LAK on r2SCAN geometries gives an O atom (bonded to 1 Ga and 2 Zn; 3.67 Å from the defect) at an O vacancy (charge +2; the missing O was bonded to 4 Zn; nearest metals Zn at 1.8 Å, Zn at 2.1 Å, Zn at 2.4 Å, Zn at 2.5 Å and Ga at 3.0 Å) in amorphous gallium zinc oxide with an atomic Ga:Zn ratio of 1:1 (remark: such values missed their lab check; a learned potential made the glass) a C_Q(¹⁷O) of 3.46 MHz.

r2SCAN predicts that an O atom (bonded to 2 In and 1 Ga; 3.47 Å from the defect) at an O vacancy (charge 0; the missing O was bonded to 3 In; nearest metals In at 1.9 Å, In at 1.9 Å, In at 2.5 Å, In at 3.0 Å and Ga at 3.4 Å) in amorphous indium gallium zinc oxide with an atomic ratio of In:Ga:Zn = 3:2:1 (remark: such values missed their lab check; a learned potential made the glass) has a C_Q(¹⁷O) of 4.29 MHz and an electric-field-gradient (EFG) asymmetry η of 0.39.

HSE06 on r2SCAN geometries predicts that an O atom (bonded to 3 Ga; to 2 Ga without the defect; 2.82 Å from the defect) at an O vacancy holding one H (charge +1; as H on metal; the missing O was bonded to 3 Ga; nearest metals Ga at 1.6 Å, Ga at 1.9 Å, Ga at 3.0 Å, Ga at 3.2 Å and Ga at 3.6 Å) in amorphous gallium zinc oxide with an atomic Ga:Zn ratio of 5:1 (remark: such values missed their lab check; a learned potential made the glass; includes a lasting rearrangement of the glass) has a C_Q(¹⁷O) of 6.65 MHz.

LAK on r2SCAN geometries predicts that an O atom (bonded to 2 In and 2 Ga; 3.10 Å from the defect) at an O vacancy (charge 0; the missing O was bonded to 1 In, 2 Ga and 1 Zn; nearest metals Ga at 1.5 Å, Zn at 1.8 Å, In at 2.3 Å, Ga at 2.8 Å and Zn at 3.1 Å) in amorphous indium gallium zinc oxide with an atomic ratio of In:Ga:Zn = 1:4:1 (remark: such values missed their lab check; a learned potential made the glass) has a C_Q(¹⁷O) of -1.22 MHz.